alpha-Al<sub>2</sub>O<sub>3</sub>, Hg substitutional on Al, net spin 1 μB at charge 0 and 0 μB at charge -1 by HSE06 (remark: such energies were too low in their lab check) → vertical emission energy if radiative (electron capture at charge 0) 5.02 eV, vertical photoionization energy (electron release from charge -1) 7.35 eV, vertical emission energy if radiative (hole capture at charge -1) 0.76 eV, vertical photoionization energy (hole release from charge 0) 3.10 eV
anatase TiO<sub>2</sub>:Pb,Ta (1 Pb and 2 Ta at Ti sites, 16-formula-unit cell), lowest arrangement found, stress-free, space group P1 by r2SCAN+rVV10 (remark: not checked against measurements) → share of O in the valence band edge 0.64, share of Pb in the valence band edge 0.26, share of Ti in the valence band edge 0.08, share of Ti in the conduction band edge 0.94
free-standing fluorite (Fm-3m) CeO<sub>2</sub>(111) slab with 5 cation layers, with 3 NH3 taken up on each face per 51 Å² cell by r2SCAN+rVV10 (remark: not checked against measurements) → surface energy (mean of both faces, relative to the crystal and free NH3 at 0 K) 0.46 J/m2, energy relative to the bulk cubic (fluorite, Fm-3m) phase and free NH3 at 0 K 147.0 meV per cation, energy change from the bare film (per NH3 taken up, negative if favorable) -0.630 eV
Mg_i in amorphous Ru<sub>50</sub>Zr<sub>50</sub>, relaxed from the largest voids, mean over sites by r2SCAN (remark: a learned potential made the glass) → Bader charge of Mg (at the easiest hop's saddle) 1.44 e, Bader volume of Mg (at the easiest hop's saddle) 6.5 Å³, magnetic moment of Mg (at the easiest hop's saddle) 0 μB, distance from Mg to its nearest atom (at the easiest hop's saddle) 2.53 Å
uncoated rutile-phase TiO<sub>2</sub>(110), ordered monolayer of the phosphonic acid C12H24F3O3P (R-PO(OH)2 → RPO3H* + H*, R = 12,12,12-trifluorododecyl, H* on a surface anion), 3.49 molecules per nm², 2 per cell by r2SCAN+rVV10 on rev-vdW-DF2 geometries (remark: this kind of calculation missed its lab check; sensitive to the slab's thickness; such changes were mostly too negative; protons moved, so the layer isn't quite the equation's product) → change in work function on coating (the step in the vacuum level, with no band bending) -0.53 eV
layered hexagonal (held flat) Al0.75Sc0.25N with O on 6.25% of the anion sites and compensating vacancies on 2.08% of the cation sites, clamped to the wurtzite phase's (0001) plane at +2% biaxial strain, one quasi-random Al35Sc12N45O3 cell by r2SCAN (remark: not checked against measurements) → energy relative to the wurtzite film 171.8 meV per formula unit
Si (Fd-3m, cubic), decohesion at a (111) layer of phosphorus atoms substituting for silicon, 3.9 P per nm² or 1 per 2 primitive cells of the plane, neutral cell, cut between atomic planes 2.36 Å apart by r2SCAN+rVV10 on r2SCAN geometries (remark: not checked against measurements) → change in the rigid work of separation per P atom (from the pure crystal's) -1.55 eV, peak traction (in rigid separation, estimated at r2SCAN's peak opening) 18.0 GPa, relative change in the peak traction (from the pure crystal's, estimated at r2SCAN's peak opening) -20.7 %
aqueous oxidation of the Si-Sb bond of SiH2(OH)-SbH2 (a cluster model of antimony-doped silicon) by H2SO5, 3 further explicit waters, etchant at 1 mol/L, its parts already together, one-step oxidation by ωB97M-V/C-PCM//B3LYP-D4 (remark: this method missed its lab check) → Gibbs energy of the reactant complex relative to the separated reactants (25 °C) 26.9 kJ/mol, Gibbs energy of the transition state relative to the separated reactants (Si-O forms, Sb-O forms, Si-Sb breaks, O-O breaks and 2 H transfers, 25 °C) 63.4 kJ/mol, Gibbs energy of the product complex relative to the separated reactants (25 °C) -437.7 kJ/mol
O_i defect in amorphous In-Ga-Zn oxide, cation ratio In:Ga:Zn = 1:1:2, mean over 4 sites with 2 Ga + 2 Zn around the defect's anion by HSE06 (remark: a learned potential made the glass; not checked against measurements; it may sooner change its charge at some sites; a lower hop is often missed) → lowest single-hop barrier (charge -2, the spare oxide ion moves on) 1.31 eV
aqueous [Ga(C5H10NO2S)(H2O)4]²⁺, octahedral, singlet, ligand bound by 1 amine N and 1 carboxyl O; ligand, in any protonation state: L-methioninate by B3LYP-D4/C-PCM with no outer waters → highest harmonic wavenumber 3792 cm-1
α-cristobalite SiO<sub>2</sub>(101) with 4.9 Si-H groups per nm², C atom (in C2H5O2; bonded to 3 H and C) of reacted acetic acid (turned into C2H5O2 (with H from the slab, on Si)), coverage 0.61 per nm² by HSE06 ΔSCF on r2SCAN+rVV10 geometries (remark: not checked against measurements; other products may be lower) → core-level C 1s binding-energy shift (relative to C bonded to 3 H and C in gaseous AcOH) -1.10 eV
second transition state of HF<sub>2</sub>⁻-induced Si-Si bond cleavage in the Si cluster model SiH(SiH<sub>3</sub>)<sub>2</sub>-SiH<sub>3</sub> in aqueous solution, no further explicit waters, etchant at 1 mol/L, direct path with no adduct; at this point: H transfer by B3LYP-D4/C-PCM → Si-Si distance (bond to the leaving group) 3.717 Å, magnitude of the imaginary frequency 415 cm-1